First-principles data

PBEsol on HSE06 geometries gives a defect pair of an Al-on-Zr substitution and a Si-on-Zr substitution (Al_Zr–Si_Zr) in monoclinic ZrO2 in P21/c (charge 0, spin 1/2, about C1 symmetry, nucleus: O with 1 O at 2.12 Å and 3 Zr at 2.16 to 2.22 Å, with the most spin) (remark: a lower, rearranged state exists) an isotropic ¹⁷O hyperfine coupling a of -56.4 MHz, an axial ¹⁷O hyperfine coupling b (A∥ = a + 2b) of -76.3 MHz, a quadrupole coupling eQVzz/h of ¹⁷O of -6.30 MHz and a net spin on the atom (in its Voronoi cell) of 0.487 electrons.

PBEsol on HSE06 geometries gives a defect pair of a C-on-Al substitution and a Hf-on-Al substitution (C_Al–Hf_Al) in α-Al2O3 in R-3c (charge +1, spin 1/2, about C3 symmetry, nucleus: O with 2 Al at 1.77 to 1.80 Å and 1 Hf at 1.99 Å, 2.65 Å from the atom with the most spin, mean of 3 alike) (remark: this charge is never the stable one) an isotropic ¹⁷O hyperfine coupling a of -5.81 MHz, an axial ¹⁷O hyperfine coupling b (A∥ = a + 2b) of -3.29 MHz, a quadrupole coupling eQVzz/h of ¹⁷O of -2.80 MHz and a net spin on the atom (in its Voronoi cell) of 0.023 electrons.

HSE06 hybrid DFT gives a Fe-on-Hf substitution (Fe_Hf) in HfZrO4 (hafnium zirconium oxide) in Pc (polar orthorhombic phase, Hf and Zr in alternate (001) planes, charge +1, spin 5/2, about C1 symmetry, nucleus: O with 1 Fe at 2.16 Å, 1 Hf at 2.29 Å and 1 Zr at 2.33 Å, 2.16 Å from the atom with the most spin) (remark: a lower, rearranged state exists) an isotropic ¹⁷O hyperfine coupling a of -19.1 MHz, an axial ¹⁷O hyperfine coupling b (A∥ = a + 2b) of -23.9 MHz, a quadrupole coupling eQVzz/h of ¹⁷O of -13.8 MHz, a field-gradient asymmetry η of 0.17, a net spin on the atom (in its Voronoi cell) of 0.934 electrons and a net s spin on the atom (in its PAW sphere) of 0.018 electrons.

DD-PBE0 on HSE06 geometries predicts that interstitial Ag in monoclinic HfO2 in P21/c (charge 0, spin 1/2, about C1 symmetry, nucleus: O with 3 Hf at 2.15 to 2.16 Å and 1 Ag at 2.18 Å, 2.18 Å from the atom with the most spin) (remark: this charge is never the stable one) has an isotropic ¹⁷O hyperfine coupling a of -28.0 MHz, an axial ¹⁷O hyperfine coupling b (A∥ = a + 2b) of -13.2 MHz and a net spin on the atom (in its Voronoi cell) of 0.080 electrons.